Calculated properties

InRu2Y3 (P4/mmm), under biaxial strain of +1% in the (110) plane | r2SCAN | strain perpendicular to the (110) plane: -0.913 %
InSc2ZnN (P4/mmm) | r2SCAN | resistivity ρ at 300 K: 55.9 μΩ-cm
SnSiGe2 (P3m1), +1.5% [1-100] uniaxial strain | PET-OMat-S (machine-learned potential) | volume: 26.0 Å^3/atom
alpha-quartz GeO2 | mBEEF | computed band gap: 4.19 eV [experiment: band gap 6.6 eV (hexagonal, quartz type)]
GaAgZr (Amm2) | PET-OMat-S (machine-learned potential) | Debye temperature (elastic): 300.4 K
PtTl2Br4Cl2 (I4/mmm) | r²SCAN+SOC | E_form: -0.84 eV per atom
Tl2YLaS4 (P2/m), under biaxial strain of +1.6% in the (001) plane | r2SCAN | d_max from S to its first coordination shell: 3.343 angstrom | strain perpendicular to the (001) plane: -1.346 %
HgCd3Se3Te (P3m1) | PBEsol (remark: without LO-TO splitting) | highest optical phonon frequency at Γ: 186 cm^-1
Al2Cu2Pt (P3m1) | PBEsol | E_form: -0.46 eV per atom
ZnTe (F-43m), shear strain of +3% between the [001] and [110] directions | r2SCAN | static dielectric constant ε0: 10.5 [experiment: unstrained ZnTe (cubic, F-43m): static permittivity 9.7 (298 K)]
Ag2In3Sn (Fmm2) | TPSS | computed band gap: 0.00 eV
Mo2RuNi (I4/mmm) | PET-OMat-S (machine-learned potential) | frequency of the lowest Γ-point optical mode (negative values denote imaginary frequencies): 155.5 cm^-1
LiNaO2 (P-6m2) | r2SCAN (remark: doubtful: the cell and its end members may not have kept one structure) | energy of mixing ΔE_mix (reference states: LiO and NaO, both in space group P-6m2): 181.1 meV per atom
PdMo8 (I4/mmm) | EAM (force field) | volume: 15.7 Å^3/atom
Sc2SbSe (P4/mmm) | PBEsol (remark: without LO-TO splitting) | highest optical phonon frequency at Γ: 268 cm^-1
SnMn2Se4 (Cmmm) | PBEsol | magnetization M: 0.00 μ_B/atom